Calculated properties

1. pristine TiN(100) compared to amorphous Si3N4 bearing NH2 (4.3 nm⁻²) and NH (4.3 nm⁻²), initial uptake of (benzene)(1,3-cyclohexadiene)ruthenium after the inhibitor acetic acid (100 Pa; a full layer wherever it stays), P_prec = 10 Pa: transition-state theory on r²SCAN+rVV10 (no better than guessing on published processes) (remark: this method missed its lab check on sticking probabilities; first steps on ideal surfaces, not a film's selectivity; one patch of a glass that a learned potential made; the limits are for a further step that takes 1 s or no time; the slab has a lower form; this approach missed its lab check on selectivity; uptake on Si3N4 may be too low; uptake on TiN(100) is rough) lower limit of log10 of the uptake rate on TiN(100) over that on Si3N4 at 150 °C -31.5, lower limit of log10 of the uptake rate on TiN(100) over that on Si3N4 at 250 °C -25.6, lower limit of log10 of the uptake rate on TiN(100) over that on Si3N4 at 350 °C -21.5, upper limit of lg(R_TiN(100)/R_Si3N4) at T = 150 °C -21.0, upper limit of lg(R_TiN(100)/R_Si3N4) at T = 250 °C -14.2, upper limit of lg(R_TiN(100)/R_Si3N4) at T = 350 °C -9.9